GGA-PBEsol gives the (001) facet of CrRh2 in I4/mmm, tetragonal (11.0 Å film) a surface energy of 2.34 J/m².

GGA-PBEsol gives NaCrSe2 in R3m a bulk modulus of 53 GPa.